First-principles data

barium nickel gold phosphide (BaNiAuP) in P4/nmm, (100) surface, 7.7 Å film by optB86b-vdW → WF 3.58 eV
cesium vanadium chloride (CsVCl6) in F-43m, (110) surface, 7.1 Å film by HISS → calculated minimum vertical band gap 2.695 eV